Calculated properties

compound  system  method  remark  initial-state O 1s core-level binding energy shift relative to the O average in the defect-free film [eV]  change in the atom's initial-state O 1s binding energy on introducing the defect [eV]
non-crystalline InGaZnO<sub>4</sub>  O atom (bonded to 2 In, 1 Ga and 1 Zn; 2.68 Å from the defect) at interstitial H (charge -1; as H on metal; nearest metals Zn at 1.6 Å, Ga at 1.8 Å, Ga at 2.7 Å, In at 3.1 Å and Ga at 3.3 Å)  DFT (r2SCAN)  not checked against measurements; a learned potential made the glass; usually not the lowest form at this charge; without the cell's charged background, about 0.2 eV higher per unit of positive charge; with the core hole its sign may differ  0.08  -0.30